Calculated properties

According to r²SCAN, the calcium ruthenium iridium germanide Ca$_{2}$RuIr$_{3}$Ge$_{4}$ (space group P-4m2) has a per-atom electron population of the occupied Ge(4p) states of 2.9 and an occupied Ge 4p band centre relative to E$_{F}$ of -3.94 eV.
According to r²SCAN, barium pyrovanadate (space group P-1) has a per-atom electron population of the occupied Ba(5p) states of 5.9, a DOS-weighted average of E − E$_{VBM}$ over occupied Ba 5p states of -9.83 eV, a per-atom electron population of the occupied V(3d) states of 3.0, a DOS-weighted average of E − E$_{VBM}$ over occupied V 3d states of -2.71 eV, a per-atom electron population of the occupied O(2p) states of 4.9 and a DOS-weighted average of E − E$_{VBM}$ over occupied O 2p states of -1.71 eV.